Simulation summary

r²SCAN+rVV10 predicts that the Fm-3m Cu(111)/Pmn21 Te2SO7(010) interface has a shortest distance across of 2.16 Å and an interface dipole of 0.307 eV.